* Mn2VO3(PO4) (space group Cm): r2SCAN+U b-axis electron effective mass 3.0 m₀, effective mass of electrons at an angle of 4° to [101] 4.3 m₀, effective mass of electrons at an angle of 23° to [10−1] 13 m₀
* Sr3MgO (space group Pm-3m): r2SCAN+rVV10 elastic constant C11 47.7 GPa, elastic constant C12 28.0 GPa, elastic constant C44 30.4 GPa
* Ca6Pd5Sn (space group Immm), 119Sn Mössbauer spectrum: r²SCAN δ(Sn) relative to CaSnO3 or SnO2 2.14 mm/s
* CaMn2Ge2 (space group I4/mmm): r²SCAN minimum Ge–Ge interatomic distance 2.53 Å, minimum manganese–germanium bond distance d_min 2.53 Å, minimum calcium–germanium bond distance d_min 3.22 Å